First-principles data

Q: What does r2SCAN meta-GGA give for Mg4NiSb (space group Cmce)?
A: The net spin moment is 0.00 μ_B/atom.

Q: What does HSE06 hybrid DFT give for pseudobrookite-type aluminum titanate?
A: The net spin moment is 0.00 μ_B/atom.

Q: What does r2SCAN meta-GGA give for CsAlTiO4 (space group F-43m)?
A: The net spin moment is 0.00 μ_B/atom.

Q: What does DFT (PBEsol) give for Zr3Zn (space group Pm-3m)?
A: The net spin moment is 0.00 μ_B/atom.

Q: What does r2SCAN+rVV10 give for AgCuCdAlSe4 (space group I-4)?
A: The net spin moment is 0.00 μ_B/atom.

Q: What does r2SCAN meta-GGA give for beta-zirconium diiodide?
A: The net spin moment is 0.00 μ_B/atom.

Q: What does r2SCAN+D4 give for Mo5P4Te2 (space group R3m)?
A: The net spin moment is 0.00 μ_B/atom.

Task: estimate the r2SCAN+U result for CoFeO3 (space group Pnma).
Answer: net spin moment 0.00 μ_B/atom

Q: What does r2SCAN+U give for Sm7Mo7O30 (space group R-3) (remark: 4f moments left out; the magnetic order is undecided)?
A: The net spin moment is 0.07 μ_B/atom.

Task: estimate the r2SCAN meta-GGA result for BaPd2O3 (space group Cmmm).
Answer: net spin moment 0.00 μ_B/atom

Task: estimate the r2SCAN meta-GGA result for Ni2InAs (space group Pmmn).
Answer: net spin moment 0.00 μ_B/atom

Q: What does r2SCAN meta-GGA give for Cs4Cu2Cd5S8 (space group Pnc2)?
A: The net spin moment is 0.00 μ_B/atom.